First-principles data

Crystal & Symmetry & Method & Ni quadrupolar coupling magnitude [MHz] & max. NQR freq. (Ni) [MHz] & Electric field gradient V$_{zz}$ at Rh [×10²¹ V/m²] & Asymmetry parameter of the electric field gradient at Rh \\
\hline
orthorhombic MgNiRh intermetallic & Imma, orthorhombic & r2SCAN & 3.69 & 1.88 & -2.51 & 0.07 \\